| compound | system | functional | remark | C_Q (e²qQ/h) of ¹⁷O [MHz] |
|---|---|---|---|---|
| a-InGaO (In:Ga = 1:2) | O atom (bonded to 1 In and 2 Ga; 3.82 Å from the defect) at interstitial H (charge +1; as a hydroxyl; nearest metals Ga at 2.5 Å, Ga at 2.6 Å, Ga at 2.8 Å, Ga at 2.9 Å and In at 3.1 Å) | LAK on r2SCAN geometries | such values missed their lab check; a learned potential made the glass; includes a lasting rearrangement of the glass | 5.73 |